DFT results

1. NiRhF₆ in P-31c, #163: MACE-MPA-0 (machine-learned potential) bulk modulus 41 GPa
2. AgCuAlInTe4 in I-4: PBEsol+U volume 29.7 Å³ per atom
3. Bi2S2Te in I4/mmm: SevenNet-0 (machine-learned potential) lowest optical phonon at the zone centre (negative if imaginary) -29.29 cm⁻¹
4. Mg2Sc2Li in I4/mmm, +3% biaxial strain in the (100) plane: DFT-r2SCAN volume 23.0 Å³ per atom
5. p-chloranil (C₆Cl₄O₂), at 3 GPa: vdW-DF-C09 hole mass (harmonic mean over directions) 1.413 m_e
6. In2Ga5P6Sb in R3m: DFT-r2SCAN density 4.580 g/cm³, mean distance to the nearest neighbour 2.397 Å, lattice constant a 4.014 Å, lattice constant c 69.06 Å, mean distance from the P site to its 4 nearest neighbours 2.438 Å
7. WMo₂NbSe₈ in P3m1, #156: r2SCAN+D3(BJ) energy of formation -0.76 eV per atom
8. SrAg2 in P6/mmm: PET-OMat-S (machine-learned potential) energy of formation -0.30 eV per atom
9. Ba₅SnS₆ in C2/m, #12, +1.5% isotropic strain within the (100) plane: DFT-r2SCAN volume 32.2 Å³ per atom
10. C₃H₉In in P4₂/n, #86, at 1.5 GPa: rVV10 lowest optical phonon at the zone centre (negative if imaginary) -98.66 cm⁻¹
11. CS2 in P42/mnm, at 1.5 GPa: r2SCAN+D3(BJ) volume 22.9 Å³ per atom
12. YCr₂AlO₆ in R3, #146, R3 atomic arrangement with 50% mixed pairs: PET-OMat-S+D3(BJ) (machine-learned potential) (remark: not the ground state) energy relative to the R3 order with 100% unlike pairs -10.92 meV/atom